r2SCAN+rVV10//rev-vdW-DF2 run on the reaction Ru(PhEt)(chd)* + O* → Ru(chd)* + cyclo[C(CH2CH3)CH(O)CHCHCHCH]* on Ru(10-15), PhEt: ethylbenzene, chd: 1,3-cyclohexadiene (remark: this method puts whole depositions too far uphill; a bond is so stretched that an adsorbate may be little more than its pieces) finished: reaction energy (each species adsorbed separately) = 0.79 eV
optB88-vdW//rev-vdW-DF2 run on loss of one Si atom from adsorbed SiSiSi to the Mo(110) surface, leaving Si2* and Si* (remark: not checked against measurements) finished: reaction energy (each species adsorbed separately) = -0.22 eV
RPBE//rev-vdW-DF2 run on the reaction SiHCl2* → SiHCl* + Cl* on Si-terminated hexagonal MoSi2(10-11) (remark: not checked against measurements) finished: reaction energy (each species adsorbed separately) = -0.58 eV
rev-vdW-DF2 run on reaction Ru(Cp)* → Ru* + (Cp)* on Al-terminated RuAl(100) (remark: this method puts whole depositions too far uphill) finished: reaction energy (each species adsorbed separately) = 1.48 eV
HSE06-D3(BJ)//r2SCAN+rVV10 run on amorphous TiO2 with 4.1 OH per nm², reaction [C4H10O3P]H* + Hf(NMe2)4 → [C4H10O3P]Hf(NMe2)3* + HNMe2 (Hf(NMe2)4 = tetrakis(dimethylamido)hafnium) at a full inhibitor layer of butylphosphonic acid (bound by BuPO3H2 + OH* → PC4H10O3* + H2O; 3.4 per nm²), less one molecule per cell,, 1.46 nm² cell (remark: not checked against measurements; one patch of a glass that a learned potential made; the reference layer relaxed to a lower form) finished: reaction energy (from the separated reactants to the adsorbed products) = -2.31 eV, reaction energy (from the separated reactants to the separated products) = -1.84 eV
rev-vdW-DF2 run on decomposition of chemisorbed or physisorbed PF2 to surface-bound PF and F on Al/Co-terminated CoAl(110) (remark: not checked against measurements) finished: reaction energy (each species adsorbed separately) = 0.04 eV
rev-vdW-DF2//r2SCAN+rVV10 run on amorphous SiO2 with 4.1 OH/nm², reaction O-H* + MoCp2H2 → O-MoH(C5H5)2* + H2 (MoCp2H2 = bis(cyclopentadienyl)dihydridomolybdenum) at a full inhibitor layer of bis(dimethylamino)dimethylsilane (bound by SiMe2(NMe2)2 + H* → SiC4H12N* + C2H7N; 2.1 per nm²), 1.45 nm² cell (remark: not checked against measurements; one patch of a glass that a learned potential made; the slab has a lower form) finished: reaction energy (from the separated reactants to the adsorbed products) = 0.46 eV
rev-vdW-DF2 run on dissociation step Al(CH3CH(CH2)CH3)3F(ad) → Al(CH3CH(CH2)CH3)3(ad) + F(ad) on the Al-terminated γ-TiAl(110) slab (remark: this method puts whole depositions too far uphill) finished: reaction energy (each species adsorbed separately) = 0.61 eV